According to PBE against the same structure, monoclinic monocalcium aluminate in P2<sub>1</sub>/m, monoclinic (compare: structure) has an energy in PBE above the lower structure in its try's report of 1 meV per atom.
According to PBE against the same structure, tetragonal strontium peroxide in I4/mmm, tetragonal (compare: structure) has an energy in PBE above the lower structure in its try's report of 37 meV per atom.
According to PBE against the same structure, rock-salt yttrium monotelluride (compare: structure) has an energy in PBE above the lower structure in its try's report of 38 meV per atom.
At the PBE against the same structure level, tetragonal strontium cyanamide in I4/mcm, tetragonal (compare: structure) shows an energy in PBE above the lower structure in its try's report of 65 meV per atom.